compound  symmetry  system  method  remark  result
PdCs2Te2  Pbam, #55  -  r²SCAN+D3(BJ)  -  effective mass of electrons 0.65 m₀
ZrBaO3  R-3, #148  -  DFT (LDA)  -  hole effective mass mh* harmonically averaged over directions 2.741 m₀
PtZn7Ag  Fmm2  -  DFT (r2SCAN)  -  electronic density of states near the Fermi level (within about 0.4 eV) 0.234 states/eV per atom; formation energy referenced to the I4/mmm phases of PtZn8 and PtAg8 -17.77 meV per atom
Pt8Mg  I4/mmm, #139  -  EAM (force field)  -  polycrystalline shear modulus in the Voigt-Reuss-Hill approximation 53.50 GPa; VRH Young's modulus 149.4 GPa; stiffness matrix element C11 308.9 GPa; stiffness matrix element C12 183.9 GPa; stiffness matrix element C13 218.6 GPa; stiffness matrix element C33 306.2 GPa
InAl2B  C2/m  -  hybrid DFT (HSE06)  -  electronic density of states near the Fermi level (within about 0.4 eV) 0.223 states/eV per atom
ferropseudobrookite (Ti2FeO5)  -  (0 0 1) face, 5.0 Å thick film  HISS  -  magnetic moment 0.50 μB per atom
double perovskite NbAlSr2O6  -  lutetium on the strontium site, 1-in-8 replacement  HLE16  doubtful  total magnetization of the cell 1.004 Bohr magnetons
Ti2ZrH4  Fd-3m, #227  tin on the titanium site, 1-in-16 replacement  DFT (LDA)  doubtful: it includes the strain energy of another functional's geometry  ΔE_sub -0.88 eV